Computed values

BaSe2S (space group P-421m, no. 113); mBEEF; CBM effective mass 0.65 m_e
Ga2Mn3VC2 (space group P3m1, no. 156); DFT-LDA; electronic density of states near the Fermi level (within about 0.2 eV) 0.715 states/eV per atom; electron spin polarization in an energy window around EF -6.52 %; maximum local spin moment 2.101 μ_B
Al5Ni2IrRu2 (space group P4mm, no. 99), -3% uniaxial strain along [100]; r²SCAN-L; electronic density of states near the Fermi level (within about 0.2 eV) 0.434 states/eV per atom
Al4ScAs5 (space group I-4, no. 82); DFT-LDA; E_form -0.50 eV atom⁻¹
N2H8AtCl (space group F-43m), at 1.5 GPa; DD-RSH-CAM; theoretical bandgap energy 6.15 eV
GaMn2AgTe4 (space group I-42m, no. 121); optB88-vdW (remark: not the ground state; doubtful: it includes the strain energy of another functional's geometry); E_form -0.12 eV atom⁻¹
Zn2Mg4S4TeSe (space group Cm, no. 8), +3% shear strain between [001] and [010]; PET-OMat-S (machine-learned potential); total energy per atom referenced to zero strain 1.165 meV/atom; shear component of the stress tensor 0.514 GPa
Ti2PtIn (space group P4/mmm); SevenNet-l3i5 (machine-learned potential); volume per atom 17.5 A^3/atom